Task: estimate the rVV10 result for 2H-tantalum(IV) sulfide ((0001) in-plane biaxial strain of +1%).
Answer: density of electronic states g(E) within roughly 0.2 eV on either side of the Fermi level 0.861 states/eV per atom, ΔE vs. the undeformed cell 3.220 meV/atom and mean in-plane stress (negative in compression) 2.417 GPa

Task: estimate the HSE06+D3 result for triclinic C$_{6}$H$_{8}$O$_{4}$ (space group P1, no. 1) ((010) in-plane biaxial strain of +1.2%).
Answer: maximum first-shell bond length around oxygen 1.435 angstrom

Q: What does DFT-PBEsol give for tetragonal ZnLi$_{2}$SiTe$_{4}$ (space group I-42m, no. 121) (remark: without LO-TO splitting)?
A: The maximum zone-center phonon frequency (no LO-TO splitting) is 384 cm⁻¹.

Task: estimate the DFT-r2SCAN result for Ti5Fe4Au (space group P4/mmm).
Answer: mean atomic volume 13.5 Å^3/atom

Task: estimate the DFT-r2SCAN result for Chevrel-phase Mo$_{3}$Se$_{4}$.
Answer: formation energy from the elements -0.60 eV/atom

Q: What does DFT-HSE06 give for rhombohedral Ga$_{2}$Al$_{2}$N$_{3}$Sb (space group R3m, no. 160)?
A: The calculated energy band gap is 0.00 eV.

Task: estimate the HSE06+BSE result for HfO2 (space group P42/nmc) (+0.8% uniaxial strain along [110]).
Answer: n at 589 nm including e–h interaction 2.297
Measurements on unstrained HfO2 (phase not stated) find a refractive index of 2.122 (at 589 nm).

Task: estimate the DFT-r2SCAN result for HfZr3P4 (space group P3m1).
Answer: mean atomic volume 18.5 Å^3/atom

Task: estimate the DFT-r2SCAN result for trigonal HgLi$_{2}$AcBi$_{2}$ (space group P-3m1, no. 164).
Answer: crystal density 8.701 g cm⁻³, mean distance to the closest neighbouring atom 3.063 angstrom, lattice parameter a 4.911 angstrom, c lattice constant 7.854 angstrom and Hg-site bond length averaged over the 12 nearest neighbours 3.233 angstrom

Task: estimate the DFT-PBEsol result for ZrTa3Si2C6 (space group P3m1).
Answer: mean atomic volume 13.1 Å^3/atom

Task: estimate the N12 result for cubic BeCu$_{3}$Te$_{4}$ (space group P-43m, no. 215).
Answer: lowest optical-branch frequency at the BZ center (negative for an imaginary mode) 60.60 cm⁻¹

Task: estimate the GFN1-xTB (tight binding) result for AgCuCl6 (space group R-3).
Answer: mean atomic volume 26.0 Å^3/atom

Q: What does DFT-PBEsol give for trigonal Y$_{2}$Pt$_{3}$PdGa$_{2}$ (space group P3m1, no. 156)?
A: The formation energy from the elements is -1.02 eV/atom.

Task: estimate the PET-OMat-S (machine-learned potential) result for trigonal Zr$_{3}$Ta$_{2}$AlC$_{2}$ (space group P3m1, no. 156).
Answer: formation energy from the elements -0.50 eV/atom

Task: estimate the mBEEF result for tetragonal Sn$_{2}$TiO$_{4}$ (space group P4$_{2}$/mbc, no. 135) (under uniaxial strain of +3% in the [110] direction, other dimensions fixed).
Answer: hole effective mass (harmonic mean over directions) 0.962 m_e

Task: estimate the rVV10 result for monoclinic C$_{5}$H$_{5}$NO$_{3}$S (space group P2$_{1}$/c, no. 14) (P = 6 GPa).
Answer: lowest optical-branch frequency at the BZ center (negative for an imaginary mode) 38.76 cm⁻¹

Task: estimate the DFT-HSE06 result for NaBrF2 (space group R-3m) (at 5 GPa).
Answer: calculated energy band gap 2.85 eV

Task: estimate the DFT-PBEsol result for rhombohedral bismuth cobaltate (BiCoO$_{3}$) (space group R3m, no. 160).
Answer: density of electronic states g(E) within roughly 0.2 eV on either side of the Fermi level 0.696 states/eV per atom, spin polarization near the Fermi level -69.25 % and maximum atom-resolved spin moment 1.208 μ_B
Experiment gives BiCoO3 (tetragonal perovskite, P4mm) an ordered moment of 3.24 μB (for Co, 5 K, neutron powder diffraction).

Task: estimate the DFT (LDA) result for trigonal SrCd$_{2}$Bi$_{2}$ (space group P-3m1, no. 164).
Answer: formation energy from the elements -0.37 eV/atom

Q: What does LMBJ give for orthorhombic mercury oxide ((010) in-plane biaxial strain of -2.4%)?
A: The average electron effective mass is 1.58 m_e.

Task: estimate the SOGGA11 result for orthorhombic In$_{6}$PAs$_{5}$ (space group C222, no. 21) ((100) in-plane biaxial strain of +3%).
Answer: ΔE vs. the undeformed cell 7.375 meV/atom and mean in-plane stress (negative in compression) 1.412 GPa

Q: What does OFR2 give for hexagonal Mg$_{2}$Cu$_{3}$Ge (space group P6$_{3}$/mmc, no. 194)?
A: The mean atomic volume is 14.3 Å^3/atom.

Task: estimate the DFT-PBEsol result for monoclinic Ca$_{2}$LaNbO$_{6}$ (space group P2$_{1}$/c, no. 14) (+0.5% [001] uniaxial strain) (remark: doubtful).
Answer: hole effective mass (harmonic mean over directions) 3.362 m_e

Q: What does DFT-HSE06 give for monoclinic ordered Cu$_{2}$Zn$_{0.5}$Cd$_{0.5}$SnS$_{4}$ (space group C2, no. 5)?
A: The mean atomic volume is 20.9 Å^3/atom.